First-principles data

When a Ga atom (bonded to 4 O; 3.20 Å from the defect) at an O vacancy with one H 3.9 Å away (charge -1; as H on metal; the missing O was bonded to 1 Ga and 3 Zn; the metals nearest to the vacant site are Ga at 1.6 Å, Zn at 1.6 Å, Ga at 2.0 Å, Ga at 3.2 Å and Ga at 3.3 Å) in amorphous phase of In-Ga-Zn-O with 1:3:2 cation stoichiometry is calculated with HSE06 on r2SCAN geometries (remark: such values missed their lab check; a learned potential made the glass; it may ionize in a larger cell; metals trap two of the electrons, and in HSE06 such forms are almost never as stable as charge +1), the C_Q(⁷¹Ga) is 13.4 MHz.

We ran r2SCAN on a freestanding 2.04-nm-diameter nanowire oriented along the [100] direction of Ta (#229) (60 atoms in one repeat length) and found that its average change in bond distances from the unrelaxed bulk cut to the optimized geometry is -1.2 % and its maximum internuclear distance across the wire is 19.5 Å.

When an In atom (bonded to 5 O; to 6 O without the defect; 2.10 Å from the defect) at an O vacancy (charge +2; the missing O was bonded to 3 In; nearest metals In at 2.1 Å, In at 2.5 Å, In at 2.8 Å, Zn at 3.0 Å and Zn at 3.3 Å) in non-crystalline In-Zn oxide of metal composition In:Zn = 2:1 is calculated with r2SCAN (remark: such values missed their lab check, which had only other elements; a learned potential made the glass; includes a lasting rearrangement of the glass), the C_Q (e²qQ/h) of ¹¹⁵In is -214 MHz and the quadrupolar asymmetry parameter ηQ is 0.42.

We ran HSE06 on substitutional N on an O site near the amorphous Al2O3/amorphous InGaZn4O7 interface (5.2 Å from interface 1 in a-Al2O3, coordinated by 3 Al) (remark: one site in one model; this method missed its lab check) and found that its effective electron correlation energy, U_eff, of the defect in charge state 0 is -0.08 eV.

We ran optB88-vdW on rev-vdW-DF2 geometries on an ordered monolayer of the thiol C8H18S (R-SH → RS* + H*, R = octyl, H* on a surface anion) on unpassivated (0001) face of hexagonal La2O3 (remark: this kind of calculation missed its lab check; at one density or more, includes a rearrangement of the surface) and found that its packing density with the lowest energy per molecule among 2.99, 3.74 and 4.99 is 3.74 molecules/nm².

When a free-standing (011) film of 3 cation layers cut from non-polar orthorhombic (Pbcn) HfO2 (indexed on a 4.9 × 5.7 × 5.2 Å cell, bare) is calculated with r2SCAN+rVV10 (remark: not checked against measurements; it may have no barrier to the lower form; only metastable; the k-mesh can miss a band edge), the ionization energy of the surface with the higher vacuum level is 6.97 eV, the IE (lower-E_vac face) is 6.83 eV, the higher-vacuum-level-side electron affinity is 3.29 eV, the E_vac − E_CBM on the side where the vacuum level is lower is 3.14 eV and the theoretical bandgap energy (counting any surface states) is 3.68 eV.

When a surface Zn atom (bonded to 4 O, and to O of the adsorbate; 1.1 Å below the adsorbate-free surface's top heavy atom; one of 2 alike) beside the adsorbed product of the step OH* + EtOH → OEt* + H2O on hydroxyl-terminated wurtzite ZnO(0001) with bridging OH at a surface density of 5.6 nm⁻² (adsorbed at an areal density of 0.92/nm²) is calculated with HSE06 ΔSCF on r2SCAN+rVV10 geometries (remark: the slab has an unscreened polarization field; the slab's own field lowers the top's lines by roughly 0.2 eV against the substrate's; the product may have lower forms), the Zn 2p3/2 relative binding energy (substrate line set to zero) is 0.50 eV.

When the reaction Si-Si + H2 → Si-H + H-Si of one molecule with one Si-Si bond in silicon-rich hydrogenated amorphous silicon nitride (SiN:H) with 13% H (modelled as Si52N56H16) (at the bond with the lowest transition state found) is calculated with r2SCAN on r2SCAN+rVV10 geometries (remark: barely checked against measurements; the glass is a bond-switching model; probably about 0.2 eV too low, to judge by coupled cluster on molecules), the barrier height from the molecule's lowest-energy configuration adjacent to the bond is 1.45 eV.